Simulation summary

Crystal	Space group	Case	Theory	Substitution energy E_sub [eV]
NbW2C3	P-6m2	S substituting for C (next to 6 W), 1 in 12	PET-MAD-S 1.6 (machine-learned potential)	0.67